First-principles data

V$_{\mathrm{N}}^{0}$ in Cu2 I1 N2 Sc1 [No. 187] (24-atom supercell, elemental reference states) was studied in LDA (remark: doubtful: it includes the strain energy of another functional's geometry), where its defect formation energy equals -0.53 eV.